DFT results

We ran r²SCAN+rVV10 on rev-vdW-DF2 geometries on an ordered monolayer of the phosphonic acid C7H9O3P (R-PO(OH)2 → RPO3H* + H*, R = benzyl, H* on a surface anion) on bare rutile TiO2(110) (remark: not checked against measurements; sensitive to the slab's thickness; a small difference, which magnifies errors; at one density or more, not every molecule is bonded to the surface; at one density or more, protons moved, so the layer isn't quite the equation's product) and found that its incremental reaction energy per added molecule (3.49 → 5.23 nm⁻², negative if exothermic) is -1.0 eV.

When an ordered monolayer of the phosphonic acid C12H24F3O3P (R-PO(OH)2 → RPO3H* + ½ H2, R = 12,12,12-trifluorododecyl) on unfunctionalized NiAl(110) is calculated with rev-vdW-DF2 (remark: not checked against measurements; a small difference, which magnifies errors), the incremental reaction energy per added molecule (2.89 → 3.46 nm⁻², negative if exothermic) is -3.0 eV and the incremental reaction energy per added molecule (3.46 → 4.33 nm⁻², negative if exothermic) is -3.6 eV.

When an ordered monolayer of the sulfonic acid C12H26O3S (R-SO3H → RSO3* + H*, R = dodecyl, H* on a surface anion) on unfunctionalized RuO2(110) is calculated with BEEF-vdW on rev-vdW-DF2 geometries (remark: not checked against measurements; r2SCAN+rVV10's magnetism here may be an artefact; a small difference, which magnifies errors; at one density or more, not every molecule is bonded to the surface; at one density or more, protons moved, so the layer isn't quite the equation's product; at one density or more, without spin, though the layer may be magnetic), the incremental reaction energy per added molecule (3.40 → 5.10 nm⁻², negative if exothermic) is -1.2 eV.

We ran optB88-vdW on rev-vdW-DF2 geometries on an ordered monolayer of the alcohol C18H38O (R-OH → RO* + H*, R = octadecyl, H* on a surface anion) on clean rutile SnO2(110) (remark: not checked against measurements; sensitive to the slab's thickness; a small difference, which magnifies errors; at one density or more, protons moved, so the layer isn't quite the equation's product) and found that its incremental reaction energy per added molecule (3.11 → 4.66 nm⁻², negative if exothermic) is -2.9 eV.

We ran optB88-vdW on rev-vdW-DF2 geometries on an ordered monolayer of the carboxylic acid C7H6O2 (R-COOH → RCOO* + ½ H2, R = phenyl) on bare Al(111) (remark: not checked against measurements; a thicker slab binds a little more weakly; a small difference, which magnifies errors) and found that its incremental reaction energy per added molecule (3.63 → 4.15 nm⁻², negative if exothermic) is -3.0 eV and its incremental reaction energy per added molecule (4.15 → 4.84 nm⁻², negative if exothermic) is -2.5 eV.

When an ordered monolayer of the amine C8H19N (R-NH2 → RNH2*, R = octyl) on unfunctionalized TiC(100) is calculated with optB88-vdW on rev-vdW-DF2 geometries (remark: not checked against measurements; a small difference, which magnifies errors), the incremental reaction energy per added molecule (3.57 → 4.29 nm⁻², negative if exothermic) is -1.5 eV and the incremental reaction energy per added molecule (4.29 → 5.36 nm⁻², negative if exothermic) is -1.5 eV.

When an ordered monolayer of the carboxylic acid C5H10O2 (R-COOH → RCOO* + ½ H2, R = butyl) on clean Rh(111) is calculated with optB88-vdW on rev-vdW-DF2 geometries (remark: not checked against measurements; a small difference, which magnifies errors), the incremental reaction energy per added molecule (4.02 → 4.60 nm⁻², negative if exothermic) is -1.6 eV and the incremental reaction energy per added molecule (4.60 → 5.36 nm⁻², negative if exothermic) is -1.1 eV.

We ran optB88-vdW on rev-vdW-DF2 geometries on an ordered monolayer of the thiol C10H5F17S (R-SH → RS* + ½ H2, R = 1H,1H,2H,2H-perfluorodecyl) on bare Ni(111) (remark: not checked against measurements; a small difference, which magnifies errors) and found that its incremental reaction energy per added molecule (2.40 → 2.75 nm⁻², negative if exothermic) is -2.5 eV and its incremental reaction energy per added molecule (2.75 → 3.21 nm⁻², negative if exothermic) is -3.8 eV.